{"formula": "Co substituting for Si at the Σ5 (210)[001] symmetric tilt grain boundary in fluorite NiSi2", "case": "substituting on the most compressed Si site, one solute atom per 1.30 nm²", "xc": "r²SCAN", "remark": "not checked against measurements", "energy of the segregated solute minus that of the solute on a substitutional site in bulk NiSi2 [eV]": 0.36}
{"formula": "O monovacancy near the interface of ZnO(11-20) capped with amorphous Al2O3", "case": "2.4 Å into the ZnO from interface 2, site bonded to 4 Zn", "xc": "HISS", "remark": "one site in one model; shallow levels aren't counted", "stable charge state at the VBM of ZnO [e]": 2, "stable charge state at the CBM of ZnO [e]": 0.00}